Computed values

Within r2SCAN, a Ga atom (bonded to 4 O; 3.93 Å from the defect) at an O vacancy holding one H (charge -1; as H on metal; the missing O was bonded to 3 In and 1 Ga; nearest metals Zn at 1.4 Å, In at 1.8 Å, In at 2.3 Å, Ga at 3.0 Å and Ga at 3.5 Å) in amorphous InGaZnO4 of low density (5.53 g/cm³) (remark: such values missed their lab check; a learned potential made the glass; metals trap two of the electrons, and in HSE06 such forms are almost never as stable as charge +1; includes a lasting rearrangement of the glass) is found to have a gallium-71 quadrupolar coupling C_Q of 19.1 MHz and an EFG asymmetry parameter η of 0.77.